Computed values

* Am₂CaO₉Ra₃ (No. 164): hybrid DFT (HSE06) calculated smallest direct band-gap energy Eg,dir 3.00 eV
* Ba₂BrHO (No. 67): hybrid DFT (HSE06) calculated smallest direct band-gap energy Eg,dir 4.83 eV, calculated band gap including spin-orbit coupling 4.44 eV